DFT results

## pristine MgO(100), ordered monolayer of the phosphonic acid C4H11O3P (R-PO(OH)2 → RPO3H* + H*, R = butyl, H* on a surface anion), 3.25 molecules/nm², 2 per cell
optB88-vdW on rev-vdW-DF2 geometries results
remark: this kind of calculation missed its lab check; such changes were mostly too negative
coating-induced work function change Δφ from the vacuum level shift under flat-band conditions: 1.00 eV

## 3C-SiC (space group F4̄3m, cubic), Ga_Si center, 3C polytype, charge 0, spin 1/2, about C3v symmetry, nucleus: Si with 4 C at 1.88 to 1.89 Å, 3.47 Å from the atom with the most spin, mean of 3 alike
r2SCAN on HSE06 geometries results
remark: the isotropic part lacks core polarization
A_iso(²⁹Si): 6.39 MHz
²⁹Si anisotropic hyperfine parameter b (with A∥ = a + 2b): -0.20 MHz

## α-quartz SiO₂, S_O-Ge_Si, charge-state-specific ground-state geometry
DFT (r2SCAN) results
remark: the supercell may bias an open shell's anisotropy; not checked against measurements
algebraically smallest eigenvalue of Pij, the elastic dipole tensor, in the +1 charge state with EF at the valence-band edge (positive if the crystal expands): 0.2 eV
middle principal elastic dipole moment at charge +1, Fermi level at VBM (sign convention: positive expands the crystal): 2.6 eV
largest principal value of the elastic dipole tensor in charge state +1 with the Fermi level at the VBM (positive for lattice expansion): 7.6 eV

## reaction AlH₂* + CuI* → AlH₂I* + Cu* on Al/Cu-terminated θ-CuAl₂(101)
RPBE//rev-vdW-DF2 results
remark: this method puts whole depositions too far uphill
ΔEr (each adsorbed species calculated separately): -0.14 eV

## Br adatom on Al-precovered (6.5 per nm²), Al-terminated Al₃Ta(110), simulation cell of 1.4 nm² in the surface plane
optB88-vdW//rev-vdW-DF2 results
remark: the same calculation in rev-vdW-DF2 missed its lab check on clean surfaces
ΔE_ads (negative for stable adsorption): -3.35 eV
ΔE_ads relative to the clean surface (positive = weaker adsorption): 0.08 eV

## NbN (space group P6̄m2, hexagonal), bound O–vacancy pair, with the vacancy on the Nb site,, O with 2 Nb and 4 N neighbors
DFT (r2SCAN) results
O vibrational energy ħω (lowest of three modes, frozen host lattice): 49 meV
ħω_2 of O in the frozen host (ω1 ≤ ω2 ≤ ω3): 71 meV
highest vibrational mode energy ħω of O (host atoms fixed): 88 meV

## product complex of the gas-phase protolysis Ir(acac)(CO)2 + (CH3)3CNH2 → Ir((CH3)3CNH)(CO)2 + Hacac, singlet; Hacac: acetylacetone (enol), acac: acetylacetonate
ωB97X-D3(BJ) results
r(Ir–O) of the scissile bond: 2.10 angstrom
Ir-O MBO (bond broken on reaction): 0.34
r(H–N) of the scissile bond: 3.06 angstrom
H-N MBO (bond broken on reaction): 0.03
iridium–nitrogen distance for the bond that the reaction forms: 1.97 angstrom
Mayer bond order of the new Ir–N bond made by the reaction: 0.84

## overlayer of Al₂O₃ on (001)-oriented In₀.₅Ga₀.₅As terminated by arsenic atoms, Ga atom (bonded to 1 O at 1.81 Å and 3 As at 2.55 to 2.65 Å; bonded to the added O; 2.0 Å into the In0.5Ga0.5As from the interface) at an As dangling bond (backed by one Al, one Ga and one In) with O in place of the As (charge 0; 0.7 Å into the In0.5Ga0.5As from the interface) in a stack
HSE06 ΔSCF results
remark: atoms' shifts narrowly missed their lab check; one small model of the interface; the alloy is an ordered stand-in
ΔEB(Ga 2p) with respect to the mean EB inside the In₀.₅Ga₀.₅As without the defect: 0.36 eV

## Cu (space group Fm3̄m, cubic), B atom adsorption on the (100) surface, ideal unreconstructed (9 1̄ 1) vicinal, 11.4 Å terraces, steps running along [011], B decorating the step at a linear density of 1/7.6 Å⁻¹ and bonded to 2 step-edge, 2 terrace and 1 subsurface Cu atoms
DFT (PBEsol) results
remark: not checked against measurements
E − E(most stable terrace site): 0.08 eV

## CH₂CHCH₂* → CH₂CHCH* + H* on Al/Rh-terminated RhAl(110) with 5.9 preadsorbed AlCl per nm², simulation cell of 1.01 nm² in the surface plane
harmonic transition-state theory on rev-vdW-DF2 results
remark: this method missed its lab check on clean surfaces' barriers; an adsorbed state may be short-lived; a lower path, on which other bonds change too, may exist; only an estimate, as no saddle converged
log10 kf(200 °C) in s⁻¹: -1.4
log10 kf(300 °C) in s⁻¹: 1.3
log10 kf(400 °C) in s⁻¹: 3.1
log10 of the reverse rate constant in s⁻¹ at 300 °C, per site at unit coverages: 9.7

## amorphous In-Ga oxide (In:Ga = 3:1), O atom (bonded to 2 In and 1 Ga; to 4 In without the defect; 2.30 Å from the defect) at an O vacancy with one H 2.3 Å away (charge -1; as H on metal; the missing O was bonded to 4 In; the metals nearest to the vacant site are Ga at 1.6 Å, In at 2.2 Å, In at 2.3 Å, In at 2.6 Å and In at 3.7 Å)
HSE06 on r2SCAN geometries results
remark: such values missed their lab check; a learned potential made the glass; it may ionize in a larger cell; metals trap two of the electrons, and in HSE06 such forms are almost never as stable as charge +1
¹⁷O QCC (C_Q): 3.10 MHz

## amorphous ternary oxide containing gallium and zinc in a mole ratio of 2 to 1, O atom (bonded to 2 Ga and 1 Zn; 2.78 Å from the defect) at an O vacancy holding two H (charge 0; as two H on metals; the missing O was bonded to 2 Ga and 1 Zn; nearest metals Ga at 2.0 Å, Zn at 2.0 Å, Ga at 2.3 Å, Ga at 3.2 Å and Ga at 3.2 Å)
HSE06 on r2SCAN geometries results
remark: such values missed their lab check; a learned potential made the glass
¹⁷O QCC (C_Q): 4.95 MHz

## a free-standing (110) film of 6 cation layers cut from tetragonal (P42/nmc) ZrO2, indexed on a 3.6 × 3.6 × 5.2 Å cell, with 1 HCl taken up on each face per 26 Å² cell
r2SCAN+rVV10 results
remark: not checked against measurements; it may have no barrier to the lower form; only metastable
specific surface energy (mean of both faces, relative to the crystal and free HCl at 0 K): 0.98 J/m^2
energy measured from the monoclinic (P21/c) bulk and a reservoir of free HCl at 0 K: 330.5 meV per cation
energy relative to the most stable structure found for this film: 148 meV per cation

## amorphous phase of In-Ga-Zn-O with 1:3:2 cation stoichiometry, Zn atom (bonded to 4 O; 3.73 Å from the defect) at an O vacancy holding one H (charge -1; as H on metal; the missing O was bonded to 2 Ga and 1 Zn; nearest metals Ga at 1.5 Å, Ga at 1.7 Å, Zn at 2.3 Å, Ga at 3.2 Å and Ga at 3.3 Å)
HSE06 on r2SCAN geometries results
remark: such values missed their lab check; a learned potential made the glass; metals trap two of the electrons, and in HSE06 such forms are almost never as stable as charge +1
⁶⁷Zn NMR quadrupolar coupling parameter C_Q: -20.5 MHz

## cubic In₂O₃, B_O center, q = +5, B relaxed into a vacancy–B_i-like complex, phonon–electron scattering omitted, n_def = 1 × 10^20 cm^-3
r2SCAN + T-matrix and Boltzmann transport results
remark: this method missed its lab check on dopants that give free carriers; the defect's scattering is probably a little low
κph at T = 200 K: 12.3 W/m·K
κph at T = 400 K: 6.87 W/m·K
κph at T = 600 K: 5.03 W/m·K

## polar orthorhombic HfO₂ (space group Pca2₁, orthorhombic), V_O-Si_Hf, charge -3, spin 1/2, on the O site with 3 Hf at a mean 2.10 Å, about C1 symmetry, nucleus: Si with 2 O at 1.76 to 1.79 Å and 2 Hf at 2.59 to 2.83 Å, part of the defect and with the most spin
hybrid DFT (HSE06) results
remark: the electron may be partly the host's own; the isotropic part lacks core polarization
weakest principal silicon-29 hyperfine coupling: -178 MHz
²⁹Si hyperfine parameter A2 (principal values ordered by magnitude): -193 MHz
²⁹Si principal hyperfine coupling constant of largest magnitude: -263 MHz

## C-type Sc₂O₃, Znᵢ center, in the energetically most favorable arrangement on its migration route
DFT (PBEsol) results
remark: not checked against measurements
relaxation volume at charge +2, Fermi level at the top of the valence band: 7.1 Å^3
relaxation volume of the defect with charge +2, electron chemical potential at the CBM: 9.1 Å^3

## elementary step CH₃CH(CH₃)OH* ⟶ CH₃C(CH₃)OH* + H* on a Ru(0001) surface precovered with hexafluoroacetylacetonate at 1.3 nm⁻², 1.59 nm² cell, hfac: hexafluoroacetylacetonate
harmonic transition-state theory on optB88-vdW//rev-vdW-DF2 results
remark: the same calculation in rev-vdW-DF2 missed its lab check on clean surfaces' barriers; may be too fast, as any rise to the separated fragments isn't counted
log10 kf(200 °C) in s⁻¹: 2.7
log10 kf(300 °C) in s⁻¹: 4.5
log10 kf(400 °C) in s⁻¹: 5.7

## rock salt Al0.75Sc0.25N with Mg on 4.17% of the cation sites and Hf on 4.17% of the cation sites, stress-free, one quasi-random Al32Sc12Hf2Mg2N48 cell
DFT (r2SCAN) results
remark: the same calculation in r2SCAN+rVV10 missed its lab check
ΔE vs. wurtzite (B4): 164.2 meV per formula unit

## the reaction SiCl* → Cl* + Si* on Ni-terminated δ-Ni2Si(100) (axes b < a < c) precovered with 3.8 SiCl per nm², 1.05 nm² cell
optB88-vdW//rev-vdW-DF2 results
remark: the same calculation in rev-vdW-DF2 missed its lab check on clean surfaces' barriers; the clean surface's value is doubtful
transition-state energy relative to that on the clean surface, both referenced to the gas phase: 0.11 eV

## TiO₂ (amorphous), one N2 molecule, at one cell's bottleneck, in a ring of 7 Ti and 7 O atoms, centred 0.75 Å from the nearest atom of the undisturbed glass, closest contact N to O 2.07 Å, at the transition state
r2SCAN+rVV10 results
remark: a learned potential made the glass; bonds of the glass change; a lower path may be missing
total Bader charge of the molecule: -0.12 e
molecular bond length: 1.125 angstrom
Δr_max of the host atoms: 1.67 angstrom
deformation energy of the glass: 2.33 eV
residual strain energy E_strain after removing the gas: 0.36 eV

## zinc-blende SiGe (space group F-43m), Pd on Si's site, an ordered alloy, charge +2, atom: Si with 4 Ge at 2.39 to 2.42 Å, 3.9 Å from the defect
r2SCAN ΔSCF results
remark: such values missed their lab check; one k-point can split like atoms by about 0.3 eV; the frozen core may make Si's shifts 10 to 20% too large
Si 2p initial-state CLS vs. defect-free bulk: 0.45 eV

## w-ZnO:Cd with Cd at 8.33% of cation sites, (0001) film, equibiaxial strain -3%, one SQS realization, cell contents Zn₄₄Cd₄O₄₈
DFT (LDA) results
remark: not checked against measurements; the gap is narrow, which makes responses unsure
kt^2: 4.0 %

## amorphous phase of In-Ga-Zn-O with 3:2:1 cation stoichiometry, In atom (bonded to 5 O; to 6 O without the defect; 2.63 Å from the defect) at an O vacancy (charge +2; the missing O was bonded to 4 In; nearest metals In at 2.3 Å, In at 2.5 Å, In at 2.6 Å, In at 2.9 Å and In at 3.2 Å)
DFT (r2SCAN) results
remark: such values missed their lab check, which had only other elements; a learned potential made the glass
QCC C_Q for In-115: 310 MHz
EFG asymmetry parameter η: 0.22